crystal, space group, theory, result
Sc2MgPd4Zn, R-3m, r²SCAN, Sc–Pd nearest-neighbor distance 2.71 Å; Pd–Zn nearest-neighbor distance 2.74 Å; Mg–Pd nearest-neighbor distance 2.77 Å
orthorhombic Y₃InGe₂, Pnma, r²SCAN, In–Ge nearest-neighbor distance 2.70 Å; Y–Ge nearest-neighbor distance 2.81 Å
orthorhombic Sc₃HfSb₄, Cmmm, r²SCAN+rVV10, Hf–Sb nearest-neighbor distance 2.90 Å; Sc–Sb nearest-neighbor distance 2.91 Å
tetragonal Ti₄MnRh₅, P4/mmm, r²SCAN, Ti–Rh nearest-neighbor distance 2.61 Å; Mn–Rh nearest-neighbor distance 2.70 Å
monoclinic Na₅PaO₅, C2/m, r²SCAN, Pa–O nearest-neighbor distance 2.15 Å; Na–O nearest-neighbor distance 2.26 Å
orthorhombic NpTa₂N₅, Cmcm, r²SCAN, Ta–N nearest-neighbor distance 1.95 Å; Np–N nearest-neighbor distance 2.13 Å
orthorhombic SrCu₂GeSe₄, Ama2, r²SCAN, Ge–Se nearest-neighbor distance 2.38 Å; Cu–Se nearest-neighbor distance 2.41 Å; Sr–Se nearest-neighbor distance 3.19 Å
monoclinic Cs₂Pu₂HfSe₆, C2/m, r²SCAN+rVV10, Hf–Se nearest-neighbor distance 2.70 Å; Pu–Se nearest-neighbor distance 2.91 Å; Cs–Se nearest-neighbor distance 3.56 Å
triclinic C₂₂H₂₆CdCl₂N₆O₁₂, P1̄, r²SCAN+rVV10, H–O nearest-neighbor distance 0.97 Å; H–C nearest-neighbor distance 1.08 Å; N–C nearest-neighbor distance 1.33 Å; nearest-neighbour C–C distance 1.35 Å; O–Cl nearest-neighbor distance 1.45 Å; N–Cd nearest-neighbor distance 2.30 Å
monoclinic ZnMn₂Br₆, C2/c, r²SCAN+U+rVV10, Zn–Br nearest-neighbor distance 2.42 Å; Mn–Br nearest-neighbor distance 2.55 Å
trigonal Cs₂LiIrBr₆, P3̄m1, r²SCAN+rVV10, Ir–Br nearest-neighbor distance 2.51 Å; Li–Br nearest-neighbor distance 2.67 Å; Cs–Br nearest-neighbor distance 3.73 Å
ScMn10Si2, Cmcm, r²SCAN, Mn–Si nearest-neighbor distance 2.43 Å; nearest-neighbour Mn–Mn distance 2.44 Å; Sc–Mn nearest-neighbor distance 2.94 Å
TiFe2Co5, I4/mmm, r²SCAN, Fe–Co nearest-neighbor distance 2.43 Å; nearest-neighbour Co–Co distance 2.52 Å; Ti–Co nearest-neighbor distance 2.52 Å
monoclinic Sr₅Ca₃Mn₇TiO₂₄, Cm, r²SCAN+U, Mn–O nearest-neighbor distance 1.86 Å; Ti–O nearest-neighbor distance 1.91 Å; Ca–O nearest-neighbor distance 2.39 Å; Sr–O nearest-neighbor distance 2.47 Å
trigonal Ra₂SrSe₃, P3̄m1, r²SCAN+rVV10, Sr–Se nearest-neighbor distance 3.19 Å; Ra–Se nearest-neighbor distance 3.37 Å
monoclinic VF₃, P2₁/c, r²SCAN+U, V–F nearest-neighbor distance 1.90 Å